DFT results

formula & space group & theory & remark & energy of mixing from SrAg2GaSn and SrAg2GaSi in the Imm2 structure [meV/atom] \\
\hline
Sr2Ag4Ga2SnSi & C2 & optPBE-vdW & doubtful: the cell and its end members may not have kept one structure & -3.957 \\